We ran PBEsol on the neutral Y vacancy in L12 Pt₃Y (Pm-3m) (32 atoms/cell) and found that its mean outward shift of the defect site's first shell of neighbours is -0.087 Å and its largest shift of a host atom is 0.087 Å.